Computed values

r2SCAN+U run on AmVSi2O7 (No. 5) finished: electron effective mass m* along a direction tilted 10° from the reciprocal axis a* = 3.8 mₑ, effective electron mass at 10° to the c direction = 13 mₑ, effective mass of electrons along the crystallographic b axis = 16 mₑ